Simulation summary

Substitutional arsenic on the oxygen site in monoclinic hafnium oxide in P2₁/c, monoclinic (O site with 4 Hf ligands, mean bond length 2.20 Å, net spin moment 0 μB when the charge is +3 and 1 μB when it is +2, metastable geometry at charge +2) was studied in r²SCAN (remark: it has rearranged away from the named sites; one charge is never the lowest (negative U); the host also self-traps holes; such values missed their lab check), where its emission width at 0 K (hole capture at charge +2) equals 0.54 eV.